First-principles data

| formula | theory | remark | 0 K thermochemical threshold energy [eV] |
|---|---|---|---|
| gas-phase dissociative ionization e⁻ + SiF(OEt) → SiF⁺ + OEt + 2 e⁻ | ωB97M-V//ωB97X-D3(BJ) | not checked against measurements; a structure keeps a stray imaginary mode | 12.13 |
| the gas-phase dissociative electron attachment e⁻ + B(allyl)Cl2 → BCl2 + allyl⁻ | B2GP-PLYP-D3(BJ)//ωB97X-D3(BJ) | not checked against measurements | 3.30 |
| the gas-phase dissociative electron attachment e⁻ + MgS → Mg + S⁻ | r²SCAN-D4//ωB97X-D3(BJ) | not checked against measurements | 0.20 |
| dissociative electron capture by gaseous CoBr(CO) to give Co(CO) + Br⁻ | B2GP-PLYP-D3(BJ)//ωB97X-D3(BJ) | not checked against measurements | 1.12 |
| F⁺ fragment ion production via e⁻ + SiFBrI2 → SiBrI2 + F⁺ + 2e⁻ in the gas phase | r²SCAN-D4//ωB97X-D3(BJ) | not checked against measurements | 23.58 |
| gas-phase dissociative electron attachment e⁻ + MoCl4(NEtMe) → MoCl3(NEtMe) + Cl⁻ | r²SCAN-D4//ωB97X-D3(BJ) | not checked against measurements | -1.01 |
| the gas-phase dissociative ionization e⁻ + TaF5(PH3) → TaF4(PH3) + F⁺ + 2 e⁻ | r²SCAN-D4//ωB97X-D3(BJ) | not checked against measurements | 23.79 |
| gas-phase dissociative ionization e⁻ + BCl(NEt2) → BCl + NEt2⁺ (rearranged) + 2 e⁻ | CCSD(T)//ωB97X-D3(BJ) | not checked against measurements | 8.66 |